Computed values

1. ordered Si₀.₇₅Sn₀.₂₅ (#12): DFT-PBEsol mean distance from the Sn site to its first shell of neighbours 2.523 Å
2. GeSn₄C (#8): DFT-r2SCAN mean distance from the Sn site to its first shell of neighbours 2.635 Å
3. Sr₂Zn₂In₂GaSn₃ (#5): DFT-r2SCAN mean distance from the Sn site to its first shell of neighbours 3.021 Å
4. BaAu₂Sn₂ (#11): DFT-PBEsol mean distance from the Sn site to its first shell of neighbours 2.784 Å